Calculated properties

compound, space group, case, method, result, experiment
AgCd2GaTe4, I-42m, -, r2SCAN+rVV10, "κL along a at 300 K (BTE, r2SCAN) 2.02 W/(m K); κL along b at 300 K (r2SCAN, phonon BTE) 2.02 W/(m K); κph ∥ c (300 K, BTE, r2SCAN) 2.08 W/(m K); cutoff MFP giving half of the total lattice thermal conductivity at 300 K by the BTE with the r2SCAN meta-GGA 76.1 nm; directionally averaged lattice thermal conductivity κl at 300 K for a monoisotopic composition (Peierls–Boltzmann equation, r2SCAN) 2.05 W/(m K); Γ_4ph/Γ_total of heat-carrying phonons at 300 K (r2SCAN, BTE) 27.1 %", -
BiSb3Te6, R3m, -, Boltzmann equation in r2SCAN+rVV10, "relative coherence contribution to the lattice thermal conductivity at 300 K (BTE, r2SCAN) 15.00 %; average frequency-normalised phonon broadening at 300 K from r2SCAN including dispersion interactions 3.3 %; mean κ_lat at T = 300 K obtained by solving the phonon Boltzmann equation with r2SCAN force constants 1.25 W/(m K)", "Bi0.5Sb1.5Te3 (alloy, R-3m): thermal conductivity = 0.9 W/(m K) (298 K, lattice part, p-type, excess Te)"
ZrPdSi, Pnma, -, r²SCAN, "√⟨v_F²⟩ 3.37 10⁵ m/s; plasma frequency along the a axis 0.98 eV; b-axis plasma energy ħω_p 1.24 eV; ħω_p,c 0.95 eV", -
FeAlO3, R-3, -, HSE, theoretical smallest direct gap 3.56 eV, -
EuGd2Te4, P2/m, (1 1 1) surface plane, r²SCAN, surface energy γ 0.35 J/m2, -
TiPbSi, C2/c, -, r²SCAN, V/N 21.9 Å3/atom, -
Sm2MnRhO6, P2_1/c, -, r²SCAN, V/N 11.7 Å3/atom, -
Na2CoGeO4, Pmn2_1, -, r2SCAN+U, ΔHf -1.81 eV/atom, -